Computed values

Q: What does LAK on r²SCAN geometries give for an O atom (bonded to 1 In, 1 Ga and 2 Zn; to 2 In, 1 Ga and 1 Zn without the defect; 3.43 Å from the defect) at an O vacancy (charge +2; the missing O was bonded to 1 In, 1 Ga and 1 Zn; nearest metals Ga at 2.0 Å, Zn at 2.1 Å, In at 2.3 Å, Ga at 2.6 Å and Ga at 3.3 Å) in low-density amorphous structure of InGaZnO4 at 5.53 grams per cubic centimetre (remark: such values missed their lab check; a learned potential made the glass; includes a lasting rearrangement of the glass; the sign means little, as η is near 1)?
A: The ¹⁷O C_Q is 2.49 MHz.

Task: estimate the transition-state theory on ωB97M-V//r²SCAN+rVV10 result for the reaction O-[C3H9Si]* + Ru(EtCp)2 → O-Ru(EtCp)* + [C3H9Si]EtCp (Ru(EtCp)2 = bis(ethylcyclopentadienyl)ruthenium) at a full inhibitor layer of (dimethylamino)trimethylsilane (bound by SiMe3(NMe2) + H* → SiC3H9* + C2H7N; 2.8 per nm²) on amorphous SiO2 surface with an OH density of 4.1 nm⁻² (cell footprint 1.45 nm², gas pressure set to 10 Pa) (remark: not checked against measurements; from a constrained structure, not a true saddle; one patch of a glass that a learned potential made; the final products' energy is unknown; the slab has a lower form; with estimated vibrations).
Answer: log10 of net reaction events per site per second at 150 °C, disregarding competing reactions -55.0, log10 of net reaction events per site per second at 250 °C, disregarding competing reactions -45.1 and log10 of net reaction events per site per second at 350 °C, disregarding competing reactions -38.4